AgGeMg2Te4 (I-42m), neutral missing Ag atom (v_Ag), periodic cell with 32 atoms
functional: r2SCAN
average displacement of first-nearest-neighbor atoms away from the defect site: -0.143 Å
largest atomic shift in the host crystal: 0.236 Å